First-principles data

normal spinel magnesium aluminum oxide, Nb on the Mg site by DD-RSH-CAM → distance from the Nb atom to its nearest neighbour, O (charge +3) 1.82 Å, displacement of the Nb atom from the lattice site (charge +3) 0.00 Å, distance from the Nb atom to its nearest neighbour, O (charge +2) 1.91 Å, displacement of the Nb atom from the lattice site (charge +2) 0.00 Å, distance from the Nb atom to its nearest neighbour, O (charge +1) 2.01 Å, displacement of the Nb atom from the lattice site (charge +1) 0.00 Å